{"compound": "rhombohedral Sn2GeSi5", "space_group": "R3m", "system": "Bi substitutional on Si (next to 4 Si), 1 out of 20", "method": "PET-OMat-S (machine-learned potential)", "substitutional energy [eV]": 1.02}
{"compound": "orthorhombic NbW2MoSe8", "space_group": "Pmm2", "system": "S substitutional on Se (site 1 of 4), 1 out of 16", "method": "MACE-MPA-0 (machine-learned potential)", "remark": "doubtful: it includes the strain energy of another functional's geometry", "substitutional energy [eV]": -0.26}
{"compound": "Al2PAs", "space_group": "R3m", "system": "Se substituting for P, 1 in 7", "method": "DFT (PBEsol)", "substitutional energy [eV]": 0.52}
{"compound": "ilmenite lithium niobate", "system": "Mg substitutional on Li, 1 out of 8", "method": "DFT (PBEsol)", "substitutional energy [eV]": 0.07}
{"compound": "Mo2Se2TeS", "system": "Ta substituting for Mo (next to 2 Mo, 2 S, 3 Se and 1 Te) in a sheet, 1 in 12", "method": "optB88-vdW", "remark": "doubtful: it includes the strain energy of another functional's geometry", "substitutional energy [eV]": -0.75}
{"compound": "zirconium nitride chloride", "system": "Br substitutional on Cl in a sheet, 1 out of 8", "method": "DFT (PBE)", "remark": "doubtful: it includes the strain energy of another functional's geometry", "substitutional energy [eV]": 0.36}
{"compound": "GeBi2Te4", "system": "P substitutional on Te (next to 3 Bi) in a sheet, 1 out of 16", "method": "DFT (PBE)", "substitutional energy [eV]": 0.99}
{"compound": "trigonal In2GaP2Bi", "space_group": "P3m1", "system": "Ge substitutional on Bi, 1 out of 4", "method": "PET-OMat-S (machine-learned potential)", "substitutional energy [eV]": -0.06}
{"compound": "beta-silicon nitride", "system": "Sb substitutional on Si, 1 out of 12", "method": "SevenNet-l3i5+D3(BJ) (machine-learned potential)", "substitutional energy [eV]": 5.72}
{"compound": "cubic sodium orthoantimonate", "space_group": "P-43n", "system": "Ge substitutional on Sb, 1 out of 4", "method": "PET-OMat-S (machine-learned potential)", "substitutional energy [eV]": 0.61}
{"compound": "Ge5Si3", "space_group": "Cm", "system": "P substituting for Ge (site 3 of 5), 1 in 20", "method": "AM05", "remark": "doubtful", "substitutional energy [eV]": 0.21}
{"compound": "orthorhombic InSc3N4", "space_group": "Pmm2", "system": "Mn substitutional on Sc (site 3 of 3), biaxial ε_∥ = +2% in (001) ∥ {10-10}_hex of the parent lattice, 1 of every 12", "method": "DFT (PBE)", "substitutional energy [eV]": 3.79}
{"compound": "hexagonal TaNbC2", "space_group": "P-6m2", "system": "O substitutional on C (next to 3 Nb and 2 Ta), 1 out of 16", "method": "DFT (PBE)", "remark": "doubtful: it includes the strain energy of another functional's geometry", "substitutional energy [eV]": -1.91}
{"compound": "trigonal SnPtS4", "space_group": "P3m1", "system": "Cr substitutional on Pt, 1 out of 4", "method": "PET-OMat-S (machine-learned potential)", "remark": "doubtful: it includes the strain energy of another functional's geometry", "substitutional energy [eV]": 0.12}
{"compound": "triclinic Hg2ZnTe3", "space_group": "P1", "system": "Sb substitutional on Te (site 3 of 6), 1 out of 12", "method": "PET-OMAD-S (machine-learned potential)", "substitutional energy [eV]": 0.92}
{"compound": "rhombohedral Li3Zr2Ir3B", "space_group": "R3m", "system": "S substitutional on B, 1 out of 4", "method": "DFT-LDA", "remark": "doubtful: it includes the strain energy of another functional's geometry", "substitutional energy [eV]": -0.36}
{"compound": "C15 YIr2", "system": "Zr substitutional on Y, 1 out of 8", "method": "DFT (PBEsol)", "substitutional energy [eV]": 0.40}
{"compound": "triclinic In4Al2As5Sb", "space_group": "P1", "system": "Sn substitutional on Al (site 1 of 2), 1 out of 4", "method": "DFT (PBEsol)", "remark": "doubtful", "substitutional energy [eV]": 0.92}
{"compound": "hexagonal CaCuP", "space_group": "P63/mmc", "system": "Au substitutional on Cu, 1 out of 8", "method": "SevenNet-l3i5 (machine-learned potential)", "substitutional energy [eV]": -0.01}
{"compound": "trigonal LiTi3S6", "space_group": "P-3m1", "system": "Zr substitutional on Ti (site 1 of 2), 1 out of 12", "method": "DFT-LDA", "remark": "doubtful: it includes the strain energy of another functional's geometry", "substitutional energy [eV]": -0.34}
{"compound": "monoclinic TaNbO5", "space_group": "P2/m", "system": "Zr substitutional on Ta, 1 out of 4", "method": "r2SCAN meta-GGA", "remark": "doubtful", "substitutional energy [eV]": 0.97}
{"compound": "beta-cristobalite silica", "space_group": "I-42d", "system": "Ga substitutional on Si, +1% (001) epitaxial strain, dopant fraction 1/8", "method": "PBEsol+D3", "substitutional energy [eV]": 5.54}
{"compound": "monoclinic W3MoS6Se2", "space_group": "Pm", "system": "P substitutional on S (site 5 of 6), 1 out of 12", "method": "DFT (PBE)", "remark": "doubtful: it includes the strain energy of another functional's geometry", "substitutional energy [eV]": 1.55}
{"compound": "GaAl3N2As2", "space_group": "R3m", "system": "Si substituting for N (next to 3 Al and 1 Ga), 1 in 8", "method": "DFT (PBE)", "remark": "doubtful: it includes the strain energy of another functional's geometry", "substitutional energy [eV]": 1.65}